Hf interstitial in a-W36Si14N50 (largest interstitial voids as initial sites, relaxed, arithmetic mean over sites) was studied in r²SCAN (remark: not checked against measurements; a learned potential made the glass; an estimate, as the glass settled further at some sites), where its solution energy referenced to bulk Hf equals -2.79 eV.
Within optB86b-vdW on r²SCAN geometries, Os on a lattice site in W [Im-3m] (remark: not checked against measurements) is found to have a solution energy of Os relative to bulk Os of 0.79 eV.
Within r²SCAN, Ni interstitial in a-Y2Si2O7 (q = +2, E_F = E_g/2 above the VBM, average of the lowest-energy sites of all cells) (remark: not checked against measurements; a learned potential made the glass) is found to have a solution energy referenced to bulk Ni of 1.51 eV and a dissolution energy with respect to a free Ni atom of -3.08 eV.
Within r²SCAN, a Pd substitutional on W in WN [Pm-3m] (Δμ_i ≤ 0 and vacancy E_f ≥ 0 as the only bounds on the rich limits, no limits from other compounds) (remark: not checked against measurements) is found to have a solution energy of Pd under W-rich conditions, relative to bulk Pd of 3.36 eV and a solution energy of Pd under N-rich conditions, relative to bulk Pd of 2.40 eV.
Y on Al's site in TiAl3 [I4/mmm] (the lowest of the inequivalent sites, rich limits set by the pure elements or spontaneous vacancies, ignoring other compounds) was studied in r²SCAN (remark: not checked against measurements), where its solution energy of Y under Ti-rich conditions, relative to bulk Y equals 0.91 eV and its solution energy of Y under Al-rich conditions, relative to bulk Y equals 1.49 eV.
Within RPBE on rescaled r²SCAN geometries, He trapped at a vacancy of Ni in Ni2Si [Pnma] (the lowest of the inequivalent Ni sites, He next to 5 Si and 8 Ni, including the vacancy's formation, He taken from He gas, removed Ni referred to the pure element) (remark: not checked against measurements) is found to have a solution energy without ZPE correction of 2.98 eV and an energy of dissolution (r2SCAN ZPVE included) of 3.09 eV.
Within rev-vdW-DF2 on r²SCAN+rVV10 geometries, one N2 molecule in amorphous Sc2O3 (at one cell's lowest site, centred 1.81 Å from the nearest atom of the undisturbed glass, closest contact N to Sc 2.25 Å) (remark: not checked against measurements; a learned potential made the glass; bonds of the glass change; for the intact gas, which may also react with the glass) is found to have an energy of solution from the gas phase (negative if energetically favourable) of 2.18 eV.
Within r²SCAN, Zn interstitial in a-ZrB2 (largest interstitial voids as initial sites, relaxed, arithmetic mean over sites) (remark: not checked against measurements; a learned potential made the glass) is found to have a solution energy referenced to bulk Zn of 0.62 eV.
A Cu substitutional on Mo in Mo3Si [Pm-3n] (Δμ_i ≤ 0 and vacancy E_f ≥ 0 as the only bounds on the rich limits, no limits from other compounds) was studied in optB86b-vdW on r²SCAN geometries (remark: not checked against measurements), where its solution energy of Cu under Mo-rich conditions, relative to bulk Cu equals 1.89 eV and its solution energy of Cu under Si-rich conditions, relative to bulk Cu equals 1.49 eV.
Within RPBE on r²SCAN geometries, a Ca substitutional on Si in RuSi [Pm-3m] (remark: not checked against measurements; may not be converged with the cell's size) is found to have a defect formation energy of dissolved Ca, chemical potentials fixed by bulk Ca and bulk Si of 1.53 eV.
A Ga substitutional on Ti in TiC [Fm-3m] was studied in PBEsol on r²SCAN geometries (remark: not checked against measurements), where its defect formation energy of dissolved Ga, chemical potentials fixed by bulk Ga and bulk Ti equals 5.64 eV.
A Fe substitutional on Si in Pd2Si [P-62m] (most favorable crystallographically distinct site, rich conditions limited only by the pure elements or spontaneous vacancies, no other intermetallics or compounds included) was studied in PBEsol on r²SCAN geometries (remark: not checked against measurements), where its solution energy of Fe under Pd-rich conditions, relative to bulk Fe equals 0.25 eV and its solution energy of Fe under Si-rich conditions, relative to bulk Fe equals 2.55 eV.